| formula | case | theory | remark | result |
|---|---|---|---|---|
| H-covered Ge(110) | reaction SiHCl3(g) + H* → SiHCl2* + HCl(g) (exchange with a surface group; the two bonds swap partners) at a surface Ge atom, 1.36 nm² cell | transition-state theory on HSE06-D3(BJ)//r2SCAN+rVV10 | not checked against measurements | log10 of the rate of crossing the barrier in s⁻¹ (from the gas at 1 Torr, per free site, 300 °C) -14.0; log10 of the rate of crossing the barrier in s⁻¹ (from the gas at 1 Torr, per free site, 400 °C) -11.6; log10 of the rate of crossing the barrier in s⁻¹ (from the gas at 1 Torr, per free site, 500 °C) -9.8; log10 of the rate constant of crossing the barrier in s⁻¹ (from the adsorbed state, 300 °C) -6.0; log10 of the rate constant of crossing the barrier in s⁻¹ (from the adsorbed state, 400 °C) -3.2; log10 of the rate constant of crossing the barrier in s⁻¹ (from the adsorbed state, 500 °C) -1.1 |
| otherwise H-saturated Si(110) | reaction Ge2H6(g) → GeH3* + GeH3* (dissociative adsorption; GeH3 goes to the Si atom and GeH3 to the Ge atom) at two bonded surface atoms (bare Si and bare Ge), 1.25 nm² cell | transition-state theory on rev-vdW-DF2//r2SCAN+rVV10 | r2SCAN+rVV10 missed its lab check on barriers | log10 of the rate of crossing the barrier in s⁻¹ (from the gas at 1 Torr, per free site, 400 °C) 1.0; log10 of the rate of crossing the barrier in s⁻¹ (from the gas at 1 Torr, per free site, 600 °C) 1.1; log10 of the rate of crossing the barrier in s⁻¹ (from the gas at 1 Torr, per free site, 800 °C) 1.3; log10 of the rate of crossing the barrier in s⁻¹ (from the gas at 1 Torr, per free site, 1000 °C) 1.4; log10 of the rate constant of crossing the barrier in s⁻¹ (from the adsorbed state, 400 °C) 9.0; log10 of the rate constant of crossing the barrier in s⁻¹ (from the adsorbed state, 600 °C) 9.8 |
| otherwise H-covered 4H-SiC(11-20) | reaction H(g) + Cl* → HCl(g) (abstraction by a radical) at a surface Si atom, a neighbouring C bears H, 1.07 nm² cell | transition-state theory on RPBE//r2SCAN+rVV10 | r2SCAN+rVV10 missed its lab check on barriers | log10 of the rate of crossing the barrier in s⁻¹ (from the gas at 1 Torr, per free site, 1100 °C) 4.2; log10 of the rate of crossing the barrier in s⁻¹ (from the gas at 1 Torr, per free site, 1350 °C) 4.4; log10 of the rate of crossing the barrier in s⁻¹ (from the gas at 1 Torr, per free site, 1600 °C) 4.6 |
| hydroxylated α-cristobalite SiO2(101) with 4.9 single silanols per nm² | reaction O-Si(nPr)(OMe)2* + H2O → O-Si(nPr)(OH)(OMe)* + MeOH (co-reactant's ligand exchange; following O-H* + Si(nPr)(OMe)3 → O-Si(nPr)(OMe)2* + MeOH; the grafted Si is bonded to one O of the surface), 1.63 nm² cell | transition-state theory on r2SCAN+rVV10 | this method missed its lab check on barriers; a higher saddle may lie on the way | log10 of the rate of crossing the barrier in s⁻¹ (from the gas at 1 Torr, per free site, 100 °C) -6.3; log10 of the rate of crossing the barrier in s⁻¹ (from the gas at 1 Torr, per free site, 200 °C) -4.8; log10 of the rate of crossing the barrier in s⁻¹ (from the gas at 1 Torr, per free site, 300 °C) -3.9; log10 of the rate of crossing the barrier in s⁻¹ (from the gas at 1 Torr, per free site, 400 °C) -3.3; log10 of the rate constant of crossing the barrier in s⁻¹ (from the adsorbed state, 100 °C) -4.2; log10 of the rate constant of crossing the barrier in s⁻¹ (from the adsorbed state, 200 °C) -0.9 |
| Si(110), with one H on each top Si atom | etch step (*Si)(*SiH)2SiH + CF2(g) → (*Si)(*SiH)SiH-CF2-*SiH (CF2 inserting into the Si-Si chain bond), 1.25 nm² cell | transition-state theory on RPBE//r2SCAN+rVV10 | r2SCAN+rVV10 missed its lab check on barriers | log10 of the rate of crossing the barrier in s⁻¹ (from the gas at 1 Torr, per free site, 25 °C) -11.5; log10 of the rate of crossing the barrier in s⁻¹ (from the gas at 1 Torr, per free site, 250 °C) -6.0; log10 of the rate of crossing the barrier in s⁻¹ (from the gas at 1 Torr, per free site, 600 °C) -3.0 |
| β-Si3N4(0001) with 6.0 × 10¹⁴ OH/cm² and 6.0 × 10¹⁴ NH/cm² | etch step (*N)2(*NH)Si(OH) + HCl(g) → (*N)2(*NH)SiCl + H2O(g) (HCl replacing OH), 1.50 nm² cell | transition-state theory on HSE06-D3(BJ)//r2SCAN+rVV10 | r2SCAN+rVV10 missed its lab check on barriers; a lower path may exist; the surface is metastable, as it has a lower form | log10 of the rate of crossing the barrier in s⁻¹ (from the gas at 1 Torr, per free site, 25 °C) -25.3; log10 of the rate of crossing the barrier in s⁻¹ (from the gas at 1 Torr, per free site, 250 °C) -13.4; log10 of the rate of crossing the barrier in s⁻¹ (from the gas at 1 Torr, per free site, 600 °C) -7.0; log10 of the rate constant of crossing the barrier in s⁻¹ (from the adsorbed state, 25 °C) -20.8; log10 of the rate constant of crossing the barrier in s⁻¹ (from the adsorbed state, 250 °C) -6.6; log10 of the rate constant of crossing the barrier in s⁻¹ (from the adsorbed state, 600 °C) 1.0 |
| α-AlF3(01-12), six-coordinated site | ligand transfer F* + CCl4 → Cl* + CFCl3, which hands Cl to a top Al atom (originally bonded to 6 F), 1.92 nm² cell | transition-state theory on rev-vdW-DF2//r2SCAN+rVV10 | r2SCAN+rVV10 missed its lab check on barriers; a higher saddle may lie on the way; the barrier may be largely the molecule's release from another site; the saddle may be that of another motion | log10 of the rate of crossing the barrier in s⁻¹ (from the gas at 1 Torr, per free site, 150 °C) -2.0; log10 of the rate of crossing the barrier in s⁻¹ (from the gas at 1 Torr, per free site, 250 °C) -1.3; log10 of the rate of crossing the barrier in s⁻¹ (from the gas at 1 Torr, per free site, 350 °C) -0.8; log10 of the rate constant of crossing the barrier in s⁻¹ (from the adsorbed state, 150 °C) 4.1; log10 of the rate constant of crossing the barrier in s⁻¹ (from the adsorbed state, 250 °C) 5.7; log10 of the rate constant of crossing the barrier in s⁻¹ (from the adsorbed state, 350 °C) 6.9 |
| H-covered GaN(0001) | reaction AlCl3(g) + H* → AlCl2* + HCl(g) (exchange with a surface group; the molecule's Cl atom bonds to the surface group's H atom, and the rest of the molecule stays on the surface) at a surface Ga atom, H on three top atoms in four, 1.05 nm² cell | transition-state theory on HSE06-D3(BJ)//r2SCAN+rVV10 | not checked against measurements; the products lie above the transition state | log10 of the rate of crossing the barrier in s⁻¹ (from the gas at 1 Torr, per free site, 1100 °C) 4.2; log10 of the rate constant of crossing the barrier in s⁻¹ (from an intermediate, 700 °C) 6.3; log10 of the rate constant of crossing the barrier in s⁻¹ (from an intermediate, 900 °C) 7.5; log10 of the rate constant of crossing the barrier in s⁻¹ (from an intermediate, 1100 °C) 8.3 |